{"formula": "hexagonal ruthenium", "sg": "P6₃/mmc", "case": "interstitial fluorine at the prism-plane ⟨a⟩-type edge dislocation, b = 1/3⟨11-20⟩, line direction [0001], slip plane (11̄00), one defect per 8.5 Å of dislocation line", "xc": "DFT (PBEsol)", "remark": "the same calculation in r2SCAN missed its lab check in other metals", "segregation energy to the dislocation, sign chosen so that positive means attraction [eV]": 3.80}
{"formula": "gas-phase protolysis Si(CH3)3(N(CH3)2) + CH3OH → Si(CH3)3(OCH3) + HN(CH3)2", "xc": "PBE0-D3(BJ)//ωB97X-D3(BJ)", "enthalpy change of the reaction at 298 K [kJ/mol]": -47.1}